{"compound": "3C-carborundum", "system": "tin atom occupying a carbon lattice site", "method": "DD-RSH-CAM", "nearest-neighbour distance dNN of Sn (neighbour: Si), charge 0 [Å]": 2.30, "tin displacement from the lattice site in the 0 charge state [Å]": 0.00}